r²SCAN + transition-state theory with a kT/h prefactor gives an O vacancy near the interface of amorphous SiO2 on amorphous InGaZnO4 (0.8 Å into the amorphous InGaZnO4 from interface 1, total charge +2, reaction: among the atoms of H in the O vacancy + H on a nearby anion, a step that breaks Zn-O, Zn-O, O-H and Si-H and forms Ga-O, Zn-O, Zn-O, O-H and Si-H) (remark: one path at one site in one model; a more direct path may be much lower; an end point may not be fully relaxed; only one step of a longer route, starting from an intermediate; the reactants have a lower arrangement; not checked against measurements) a log10(k_forward [s⁻¹]), ZPE included, at 125 °C of 3.2 and a log10(k_forward [s⁻¹]), ZPE included, at 400 °C of 7.4. HSE06 + transition-state theory with a kT/h prefactor gives a regular Ge–O bond in the interfacial region of GeO₂ on Ge(001) (1.4 Å into the amorphous GeO2 from interface 1, total charge 0, reaction: among the atoms of Ge-O + H2O, a step that breaks Ge-O and O-H and forms Ge-O and O-H) (remark: one path at one site in one model; a more direct path may be much lower; more than one step, with one saddle converged; not checked against measurements) a log10(k_forward [s⁻¹]), ZPE included, at 125 °C of 5.9, a log10(k_forward [s⁻¹]), ZPE included, at 400 °C of 9.0, a log10 of the reverse-reaction rate per second with zero-point vibrational energy correction, 125 °C of 9.7 and a log10 of the reverse-reaction rate per second with zero-point vibrational energy correction, 400 °C of 11.2. HSE06 + transition-state theory with a kT/h prefactor predicts that a Ga dangling bond (backed by two As and one O) near the interface of Al2O3 on cation-terminated In0.5Ga0.5As(001) (0.5 Å into the In0.5Ga0.5As from interface 1, the upper cation-terminated (001) face of In0.5Ga0.5As against Al2O3, total charge 0, reaction: Ga-H + HF → Ga-F + H2) (remark: one path at one site in one model; not checked against measurements) has a log10(k_forward [s⁻¹]), ZPE included, at 125 °C of 7.7, a log10(k_forward [s⁻¹]), ZPE included, at 400 °C of 10.0, a log10 of the reverse-reaction rate per second with zero-point vibrational energy correction, 125 °C of 0.2 and a log10 of the reverse-reaction rate per second with zero-point vibrational energy correction, 400 °C of 5.6. HISS + transition-state theory with a kT/h prefactor gives a regular Al-O bond near the Al₂O₃/4H-SiC(0001) interface (1.3 Å into the amorphous Al2O3 from interface 1, the Si face, (0001), of 4H-SiC against Al2O3, total charge 0, reaction: Al-O + H2O → Al-OH + H-O) (remark: one path at one site in one model; an end point may not be fully relaxed; r2SCAN's zero-point terms may not suit the hybrids; not checked against measurements) a log10(k_forward [s⁻¹]), ZPE included, at 125 °C of -3.6, a log10(k_forward [s⁻¹]), ZPE included, at 400 °C of 3.4, a log10 of the reverse-reaction rate per second with zero-point vibrational energy correction, 125 °C of 10.7 and a log10 of the reverse-reaction rate per second with zero-point vibrational energy correction, 400 °C of 11.9. RPBE + transition-state theory with a kT/h prefactor predicts that a Si dangling bond (backed by two Si and one Ge, a model of the Pb1 centre) near the interface of SiO₂ on Si₀.₇₅Ge₀.₂₅(001) pseudomorphic to Si (1.0 Å into the Si0.75Ge0.25 from interface 1, total charge 0, reaction: Si-H → H in one of that atom's back bonds) (remark: one path at one site in one model; the same calculation in HSE06 missed its lab check) has a log10(k_forward [s⁻¹]), ZPE included, at 125 °C of -9.6 and a log10(k_forward [s⁻¹]), ZPE included, at 400 °C of -0.2. HISS + transition-state theory with a kT/h prefactor predicts that an O dangling bond (backed by one Al and one H) near the interface of amorphous Al2O3 on monolayer WSe2 (0.9 Å into the amorphous Al2O3 from interface 2, total charge 0, reaction: O-H + H′2 → O-H′ + HH′) (remark: one path at one site in one model; an end point may not be fully relaxed; more than one step, with one saddle converged; not checked against measurements) has a log10(k_forward [s⁻¹]), ZPE included, at 125 °C of -8.5, a log10(k_forward [s⁻¹]), ZPE included, at 400 °C of 0.5, a log10 of the reverse-reaction rate per second with zero-point vibrational energy correction, 125 °C of -8.5 and a log10 of the reverse-reaction rate per second with zero-point vibrational energy correction, 400 °C of 0.5. r²SCAN + transition-state theory with a kT/h prefactor predicts that an interface-adjacent O vacancy for o-HfO₂(100) on a-Al₂O₃ (0.7 Å into the amorphous Al2O3 from interface 1, total charge +1, reaction: H in the O vacancy → the vacancy + H on a nearby anion) (remark: one path at one site in one model; an end point may not be fully relaxed; not checked against measurements) has a log10(k_forward [s⁻¹]), ZPE included, at 125 °C of -34.5 and a log10(k_forward [s⁻¹]), ZPE included, at 400 °C of -14.9. HSE06 + transition-state theory with a kT/h prefactor predicts that a vacant O site near the interface of SiO₂ on both polar faces of GaN (6.1 Å into the amorphous SiO2 from interface 1, the Ga face, (0001), of GaN against SiO2, total charge +1, reaction: Si-H-Si → Si-Si + H on a nearby anion) (remark: one path at one site in one model; more than one step, with one saddle converged; not checked against measurements) has a log10(k_forward [s⁻¹]), ZPE included, at 125 °C of -11.5 and a log10(k_forward [s⁻¹]), ZPE included, at 400 °C of -1.3.